First-principles data

With GGA-PBEsol, we obtain for InGaZnO<sub>4</sub> [R3m] (under uniaxial strain of -1% in the [11-20] direction) a strain energy of 0.590 meV/atom and a uniaxial stress (tension positive) of -1.609 GPa.

Calculations on orthorhombic NiSi [Pnma] ((001) in-plane biaxial strain of -1.5%, no out-of-plane cell relaxation) with SevenNet-l3i5 (machine-learned potential) yield a strain energy of 7.739 meV/atom and an avg. in-plane stress (+ = tension) of -7.105 GPa.

With PET-MAD-S 1.6 (machine-learned potential), we obtain for CdZn<sub>4</sub>Se<sub>5</sub> [I-4m2] (+1.5% [110]/[001] shear strain) a strain energy of 0.577 meV/atom and a τ<sub>shear</sub> of 0.509 GPa.

Calculations on Fe<sub>4</sub>CoNi<sub>3</sub> [P4mm] ((100) in-plane biaxial strain of +2.4%, no out-of-plane cell relaxation) with MEAM (force field) yield a strain energy of 16.16 meV/atom and an avg. in-plane stress (+ = tension) of 8.847 GPa.

With Tersoff (force field), we obtain for Si<sub>7</sub>C [C2/m] ((001) in-plane biaxial strain of +2.25%, no out-of-plane cell relaxation) a strain energy of 13.49 meV/atom and an avg. in-plane stress (+ = tension) of 5.372 GPa.

Calculations on HfZr2TiN4 [Pmm2] (-0.75% uniaxial strain along [100]) with PET-MAD-S 1.6 (machine-learned potential) yield a strain energy of 0.598 meV/atom and a uniaxial stress (tension positive) of -2.244 GPa.

With MACE-MPA-0 (machine-learned potential), we obtain for B2NP [P3m1] (+1% uniaxial strain along [1-100]) a strain energy of 0.565 meV/atom and a uniaxial stress (tension positive) of 1.982 GPa.

Calculations on thortveitite-type In<sub>2</sub>Si<sub>2</sub>O<sub>7</sub> ((100) in-plane biaxial strain of +3%, no out-of-plane cell relaxation) with PET-OMat-S (machine-learned potential) yield a strain energy of 21.76 meV/atom and an avg. in-plane stress (+ = tension) of 8.763 GPa.

With MEAM (force field), we obtain for CsCl-type FeAl ((110)-plane biaxial strain: -2%) a strain energy of 7.646 meV/atom and an avg. in-plane stress (+ = tension) of -5.140 GPa.

With DFT-LDA, we obtain for GaAl<sub>3</sub>O<sub>6</sub> [R-3] ((0001) in-plane biaxial strain of +2%, no out-of-plane cell relaxation) a strain energy of 12.94 meV/atom and an avg. in-plane stress (+ = tension) of 10.84 GPa.

Calculations on anatase-type ZrO<sub>2</sub> [I4<sub>1</sub>/amd] ((110)-plane biaxial strain: -2%) with PET-MAD-S 1.6+D3(BJ) (machine-learned potential) yield a strain energy of 5.470 meV/atom and an avg. in-plane stress (+ = tension) of -3.030 GPa.

With MACE-MPA-0+D3(BJ) (machine-learned potential), we obtain for WSe3 [P-421m] (-0.8% biaxial strain in the (001) plane) (remark: doubtful: it relaxed to a cell whose proportions differ from the given one's by over 8%) a strain energy of 0.401 meV/atom and an avg. in-plane stress (+ = tension) of -0.282 GPa.

With PET-MAD-S 1.6 (machine-learned potential), we obtain for Ru<sub>2</sub>PtAg [P3m1] ((0001)-plane biaxial strain: +3%) a strain energy of 36.92 meV/atom and an avg. in-plane stress (+ = tension) of 12.15 GPa.

Calculations on Ga<sub>4</sub>AlPAs<sub>4</sub> [R3m] ((0001)-plane biaxial strain: -2%) with SevenNet-0+D3(BJ) (machine-learned potential) yield a strain energy of 7.042 meV/atom and an avg. in-plane stress (+ = tension) of -2.549 GPa.

Calculations on hexagonal MoTe<sub>2</sub> (under uniaxial strain of -2% in the [11-20] direction) with vdW-DF-cx yield a strain energy of 4.149 meV/atom and a uniaxial stress (tension positive) of -2.671 GPa.

With DFT-LDA, we obtain for Ge<sub>2</sub>Si<sub>4</sub>C [Cm] ((010)-plane biaxial strain: -3%) (remark: doubtful) a strain energy of 24.33 meV/atom.

Calculations on Cd<sub>3</sub>HgTe<sub>4</sub> [Pm] (+3% [010] uniaxial strain, lateral dimensions fixed) with optB88-vdW yield a strain energy of 4.976 meV/atom and a uniaxial stress (tension positive) of 1.381 GPa.

Calculations on wurtzite SiC ((0001)-plane biaxial strain: +1%) with GGA-PBE yield a strain energy of 3.582 meV/atom and an avg. in-plane stress (+ = tension) of 5.609 GPa.

Calculations on GaAlSeS [P3m1] ((0001)-plane biaxial strain: -1.2%) with MACE-MPA-0+D3(BJ) (machine-learned potential) yield a strain energy of 2.787 meV/atom and an avg. in-plane stress (+ = tension) of -1.651 GPa.

With PET-MAD-S 1.6 (machine-learned potential), we obtain for HfZr5N6 [C2/m] (+0.5% uniaxial strain along [001]) a strain energy of 0.280 meV/atom and a uniaxial stress (tension positive) of 1.445 GPa.

Calculations on CuBiOTe [P4/nmm] (+3% uniaxial strain along [001]) with PET-OMAD-S (machine-learned potential) yield a strain energy of 3.664 meV/atom and a uniaxial stress (tension positive) of 2.209 GPa.

With r²SCAN, we obtain for CoFe<sub>2</sub>O<sub>4</sub> [Fd-3m] ((001)-plane biaxial strain: -3%) (remark: doubtful) a strain energy of 13.66 meV/atom and an avg. in-plane stress (+ = tension) of -6.806 GPa.

With PET-OMat-S (machine-learned potential), we obtain for a nanosheet of As<sub>4</sub>P<sub>3</sub>Br<sub>3</sub> (uniaxial Δa/a<sub>0</sub> = +2.4% at fixed transverse dimensions, with a the shortest lattice vector) a strain energy of 3.313 meV/atom and a uniaxial stress as force per unit width (positive for tension) of 0.934 N/m.

With SevenNet-0 (machine-learned potential), we obtain for MnFePtCo<sub>9</sub> [P3m1] ((0001)-plane biaxial strain: +2%) a strain energy of 8.634 meV/atom and an avg. in-plane stress (+ = tension) of 5.936 GPa.

Calculations on ZrTi3O8 [Cm] (-3% biaxial strain in the (010) plane) with SevenNet-0+D3(BJ) (machine-learned potential) yield a strain energy of 20.96 meV/atom and an avg. in-plane stress (+ = tension) of -9.726 GPa.

With PBE+D3(BJ), we obtain for WMoSe<sub>4</sub> [P-6m2] ((0001)-plane biaxial strain: -0.75%) a strain energy of 1.695 meV/atom and an avg. in-plane stress (+ = tension) of -1.752 GPa.

Calculations on Pb4S3Se [Cmmm] (-1.5% biaxial strain in the (001) plane) with DFT-LDA yield a strain energy of 3.890 meV/atom and an avg. in-plane stress (+ = tension) of -1.752 GPa.

Calculations on CdZnO<sub>2</sub> [P3m1] ((0001)-plane biaxial strain: +2%) with MACE-MPA-0+D3(BJ) (machine-learned potential) yield a strain energy of 4.944 meV/atom and an avg. in-plane stress (+ = tension) of 2.723 GPa.

With GGA-PBEsol, we obtain for CsSrBr<sub>3</sub> [Pnma] (-2.25% [010] uniaxial strain, lateral dimensions fixed) a strain energy of 2.433 meV/atom and a uniaxial stress (tension positive) of -0.792 GPa.

Calculations on CrVO<sub>4</sub> [P-42<sub>1</sub>m] ((100)-plane biaxial strain: -2.4%) with PET-OMat-S (machine-learned potential) yield a strain energy of 9.832 meV/atom and an avg. in-plane stress (+ = tension) of -6.361 GPa.

With GFN1-xTB (tight binding), we obtain for W [Im-3m] (+1% biaxial strain in the (001) plane) a strain energy of 4.510 meV/atom and an avg. in-plane stress (+ = tension) of 3.908 GPa.

Calculations on Ti<sub>3</sub>Nb<sub>3</sub>Al<sub>2</sub>C<sub>4</sub> [P3m1] ((0001)-plane biaxial strain: +1%) with PET-OMAD-S (machine-learned potential) yield a strain energy of 2.574 meV/atom and an avg. in-plane stress (+ = tension) of 3.177 GPa.